Calculated properties

Task: estimate the HSE06 result for Cu3CaSi4O12 (Im-3).
Answer: volumetric mass density 5.344 g/cc, avg. NN distance r_NN 1.857 angstrom, lattice parameter a 6.928 angstrom and mean separation ⟨d⟩ between silicon and its 6 closest neighbors 1.800 angstrom

Task: estimate the HSE06 result for substitutional sulfur on the phosphorus site in chalcopyrite cadmium germanium phosphide (I-42d) (1 in 16) (remark: doubtful: it includes the strain energy of another functional's geometry).
Answer: ΔE_sub 0.5 eV

Q: What does GGA-PBEsol give for AgCu3V4O12 (Im-3)?
A: The N(E) within ~0.4 eV of E_F is 0.391 states/eV per atom.

Task: estimate the HISS result for the (110) Zr2Lu2O7 surface (C2/m) (10.9 Å film).
Answer: electron affinity 2.4 eV

Task: estimate the TM result for the (0001) Ag2Pt3 surface (R-3m) (11.7 Å film).
Answer: N(E) within ~0.2 eV of E_F 0.517 states/eV per atom

Q: What does GGA-PBEsol give for PbBa2F6 (Immm)?
A: The formation energy per atom is -3.3 eV/atom.

Task: estimate the GGA-PBEsol result for the (100) CdPb4S5 surface (Immm) (4.1 Å film) (remark: doubtful: the cells may differ in a second way, such as a distortion that only some of them made, so their differences needn't come from the stated change).
Answer: electron affinity 3.2 eV

Task: estimate the SCAN+rVV10 result for a neutral rubidium-on-calcium antisite in Bi2MgCaRb2 (P-4m2) (24-atom cell, from the pure elements) (remark: doubtful: it includes the strain energy of another functional's geometry).
Answer: formation energy 2.5 eV

Q: What does r2SCANh give for W substituting for Si in Mg2SiO4 (Cmc21) (1 in 10) (remark: doubtful: the run may have ended in a false, metastable or unconverged electronic or spin state)?
A: The theoretical maximum bandgap in the neighbourhood of the Fermi energy is 2.034 eV, the theoretical electronic gap between occupied and empty levels is 1.756 eV, the net spin magnetic moment per cell is 2 μB and the maximum spin magnetic moment on a single atom is 0.971 μB.
Measurements on undoped Mg2SiO4 (forsterite, Pnma) find a band gap of 8.8 eV (298 K, approximate value).

Task: estimate the GGA-PBEsol result for Be substituting for Ni in 2H-BaNiO3 (P63/mmc) (1 in 6).
Answer: net spin magnetic moment per cell 1.996 μB and maximum spin magnetic moment on a single atom 0.312 μB

Task: estimate the r2SCAN+D3(BJ)-ATM+SOC result for a neutral arsenic-on-silver antisite in AgPd3Ca2As4 (P-4m2) (40-atom cell, from the pure elements) (remark: doubtful: it includes the strain energy of another functional's geometry).
Answer: formation energy 0.9 eV

Task: estimate the GGA-PBEsol result for substitutional chromium on the platinum site in a sheet of Pt3MnO8 (1 in 9).
Answer: electron affinity 6.7 eV

Q: What does GGA-PBEsol give for Au2CaSiS4 (I222)?
A: The average electron effective mass is 0.27 m_0.

Q: What does r2SCAN-L give for a neutral gold vacancy in AlAg5Au2 (Pbam) (32-atom cell, from the pure elements) (remark: doubtful: it includes the strain energy of another functional's geometry)?
A: The formation energy is 0.9 eV.

Task: estimate the AM05 result for a neutral gallium vacancy (5-fold site) in Ga3ZnLa (P-1) (30-atom cell, from the pure elements) (remark: doubtful: it includes the strain energy of another functional's geometry).
Answer: formation energy 1.3 eV

Task: estimate the r²SCAN result for Ti3S (Cmcm).
Answer: lattice parameter a 3.342 angstrom, unit-cell edge length b 9.343 angstrom, length of lattice vector c 7.687 angstrom, volumetric mass density 4.861 g/cc, avg. NN distance r_NN 2.491 angstrom and shortest interatomic distance 2.462 angstrom

Task: estimate the HSE06 result for W6SeS3 (Amm2) (remark: doubtful: it includes the strain energy of another functional's geometry).
Answer: mixing energy relative to W3S2 and W3Se2 in the I4/mmm structure 9.955 meV atom⁻¹

Q: What does r2SCAN+D3(BJ) give for Cd substituting for Au in Be12Au (I4/mmm) (1 in 4)?
A: The N(E) within ~0.4 eV of E_F is 0.237 states/eV per atom.

Q: What does MEAM (force field) give for the (110) Ag4Zr surface (I4/m) (4.6 Å film)?
A: The surface energy σ is 1.1 J m-2.

Task: estimate the vdW-DF2 result for the (010) CdRb2SbH surface (P21/m) (4.7 Å film) (remark: doubtful: it includes the strain energy of another functional's geometry).
Answer: surface energy σ 0.3 J m-2

Task: estimate the GGA-PBEsol result for Ni4Sc3Ge2Si2 (Immm).
Answer: B_0 147 GPa

Q: What does MACE-MPA-0 (machine-learned potential) give for a neutral interstitial oxygen atom in Pt2LaSrP2 (P63/mmc) (36-atom cell, from the pure elements)?
A: The formation energy is -2.5 eV.

Q: What does r2SCAN+D3(BJ) give for substitutional germanium on the nitrogen site (6-fold site) in HfZnN2 (P3m1) (1 in 18)?
A: The net spin magnetic moment per cell is 1 μB and the maximum spin magnetic moment on a single atom is 0.190 μB.

Q: What does r²SCAN give for a neutral Si interstitial in La2Rh3GaSi4 (P-4m2) (30-atom cell)?
A: The N(E) within ~0.4 eV of E_F is 0.433 states/eV per atom.